When interstitial Ti (Ti_{i}) in monoclinic HfO2 (charge +1, spin 1/2, about Ci symmetry, nucleus: Hf with 7 O at 2.03 to 2.25 Å, 4.95 Å from the atom with the most spin, mean of 2 alike) is calculated with HSE06, the spin density integrated over the atom's Voronoi cell is 0.002 electrons and the d contribution to the site's PAW-sphere spin magnetisation is 0.002 electrons.
When the complex formed by substitutional C and substitutional Zn (C_{Si}–Zn_{Si}) in diamond cubic Si (charge 0, spin 1, about C3v symmetry, nucleus: Si with 4 Si at 2.35 to 2.37 Å, 2.35 Å from the atom with the most spin, mean of 6 alike) is calculated with PBEsol on HSE06 geometries, the spin density integrated over the atom's Voronoi cell is 0.041 electrons.
When the N vacancy (V_{N}) in beta-N4Si3 (charge -2, spin 1/2, on the N site with 3 Si at a mean 1.74 Å, about Cs symmetry, nucleus: Si with 4 N at 1.71 to 1.75 Å, 5.19 Å from the atom with the most spin, mean of 2 alike) is calculated with r2SCAN on HSE06 geometries, the spin density integrated over the atom's Voronoi cell is 0.016 electrons.
We ran HSE06 on the complex formed by substitutional P on the Si site and the Si vacancy (P_{Si}–V_{Si}) in 4H-CSi (4H polytype, charge 0, spin 3/2, on the hexagonal site of Si and the quasi-cubic site of Si, about Cs symmetry, nucleus: Si with 4 C at 1.83 to 1.92 Å, 4.92 Å from the atom with the most spin, mean of 2 alike) and found that its spin density integrated over the atom's Voronoi cell is 0.007 electrons, its s-orbital spin population in the atom's PAW sphere is -0.003 electrons, its PAW-sphere p spin population of the atom is -0.007 electrons and its d contribution to the site's PAW-sphere spin magnetisation is 0.010 electrons.